Within r2SCAN+D3(BJ)-ATM, the (110) face of vacancy-ordered double perovskite rubidium hexabromopalladate(IV) (t_film = 14.6 Å) is found to have a surface energy of 0.20 J/m2.
Within PET-OMat-S (machine-learned potential), the (110) surface of SrSc4Zn5 [P4/mmm] (9.6 Å film) is found to have a surface energy of 0.89 J/m2.
Within DFT-PBEsol, the (10-10) face of Al2CuRu3 [P-3m1] (t_film = 7.3 Å) is found to have a surface energy of 2.34 J/m2.
Within hybrid DFT (HSE06), the (100) face of In3Pd2 [P4/mbm] (t_film = 10.9 Å) (remark: doubtful: it includes the strain energy of another functional's geometry) is found to have a surface energy of 0.90 J/m2.
Within BEEF-vdW, the (100) face of AsPtSb [P2_1/c] (t_film = 12.5 Å) (remark: doubtful: it includes the strain energy of another functional's geometry) is found to have a surface energy of 0.79 J/m2.
Within PET-MAD-S 1.6 (machine-learned potential), the (001) face of Ag2Au5 [C2/c] (t_film = 11.2 Å) is found to have a surface energy of 1.01 J/m2.
Within DFT (r2SCAN), the (100) face of CuF3Tl [I4/mcm] (t_film = 8.9 Å) is found to have a surface energy of 0.34 J/m2.
The (010) surface of Ba2ThCu2S5 [C2/m] (8.1 Å film) was studied in DFT (r2SCAN), where its surface energy equals 0.77 J/m2.
The (001) face of Bi2HgSn2 [P-1] (t_film = 23.0 Å) was studied in MACE-MPA-0 (machine-learned potential), where its surface energy equals 0.33 J/m2.
Within r2SCAN+rVV10, the (101) face of ordered PbS0.5Se0.5 [I4_1/amd] (t_film = 10.7 Å) is found to have a surface energy of 0.42 J/m2.
Within DFT (r2SCAN), the (001) face of N5Zr4 [C2/m] (t_film = 13.6 Å) is found to have a surface energy of 1.42 J/m2.
Within hybrid DFT (HSE06), the (110) face of MoTa5 [P4/mmm] (t_film = 9.2 Å) (remark: doubtful: it includes the strain energy of another functional's geometry) is found to have a surface energy of 2.66 J/m2.
Within PET-MAD-S 1.6 (machine-learned potential), the (10-10) face of In3PdRh2Y3 [P-62m] (t_film = 6.5 Å) is found to have a surface energy of 1.36 J/m2.
The (11-20) face of F6Mg2Sr [P-31m] (t_film = 10.5 Å) was studied in BLYP (remark: doubtful: it includes the strain energy of another functional's geometry), where its surface energy equals 0.58 J/m2.
The (10-10) face of hexagonal Laves phase Cr2Nb (t_film = 4.2 Å) was studied in DFT (r2SCAN), where its surface energy equals 3.16 J/m2.
The (001) surface of CaZnP [C2/m] (12.5 Å film) was studied in PET-OMat-S (machine-learned potential), where its surface energy equals 0.46 J/m2.
The (11-20) face of Al2Ga3P3Sb2 [R3m] (t_film = 8.1 Å) was studied in hybrid DFT (HSE06) (remark: doubtful: it includes the strain energy of another functional's geometry), where its surface energy equals 0.58 J/m2.
The (100) face of BPdPt2 [Cmcm] (t_film = 8.4 Å) was studied in PET-MAD-S 1.6 (machine-learned potential) (remark: doubtful: the cell, or its vacuum, may be too small for this result), where its surface energy equals 1.86 J/m2.
The (0001) surface of Pt3Pd [P63/mmc] (4.6 Å film) was studied in HISS (remark: doubtful: it includes the strain energy of another functional's geometry), where its surface energy equals 1.39 J/m2.
The (010) face of AgFO [C2/m] (t_film = 4.8 Å) was studied in DFT-PBEsol, where its surface energy equals 0.15 J/m2.
The (110) face of MgScZr2 [P4mm] (t_film = 11.1 Å) was studied in PET-MAD-S 1.6 (machine-learned potential), where its surface energy equals 1.36 J/m2.
Within PET-OMat-S (machine-learned potential), the (010) face of double perovskite La2MgO6Rh (t_film = 5.6 Å) is found to have a surface energy of 1.16 J/m2.
The (11-20) face of Na2S3SeTa2 [P3m1] (t_film = 8.5 Å) was studied in PET-OMAD-S (machine-learned potential), where its surface energy equals 1.16 J/m2.
Within DFT (LDA), the (110) surface of LaYAgAl [F-43m] (10.4 Å film) (remark: doubtful: it includes the strain energy of another functional's geometry) is found to have a surface energy of 1.03 J/m2.
The (11-20) face of C2SeTeZr4 [P-6m2] (t_film = 8.7 Å) was studied in DFT (r2SCAN), where its surface energy equals 1.82 J/m2.
Within DFT-PBEsol, the (010) face of Cl6HoNa3 [P2_1/c] (t_film = 3.6 Å) is found to have a surface energy of 0.38 J/m2.
Within rev-vdW-DF2, the (110) face of Ir2ZnZr [Fm-3m] (t_film = 6.6 Å) (remark: doubtful: it includes the strain energy of another functional's geometry) is found to have a surface energy of 2.24 J/m2.
The (010) face of Br2Cl4Rb2Zr [C2/m] (t_film = 3.6 Å) was studied in DFT (LDA) (remark: doubtful: it includes the strain energy of another functional's geometry), where its surface energy equals 0.15 J/m2.
Within r2SCAN+SOC, the (110) face of Hf3Pt2Sc [Pmc2_1] (t_film = 7.9 Å) (remark: doubtful: it includes the strain energy of another functional's geometry) is found to have a surface energy of 2.14 J/m2.
The (110) surface of K2MnH6 [Fm-3m] (5.7 Å film) was studied in PET-OMat-S (machine-learned potential), where its surface energy equals 0.15 J/m2.
Within HISS, the (110) face of Ba5MgSr4 [P4/mmm] (t_film = 9.2 Å) (remark: doubtful: it includes the strain energy of another functional's geometry) is found to have a surface energy of 0.33 J/m2.
The (001) face of gallium monophosphide (GaP) [P4_2/mnm] (t_film = 5.8 Å) was studied in PBEsol+D3 (remark: doubtful: it includes the strain energy of another functional's geometry), where its surface energy equals 1.03 J/m2. In the lab, GaP (F-43m) shows a surface energy of 1.5 J/m² (single crystal, (110) face, indentation bend fracture).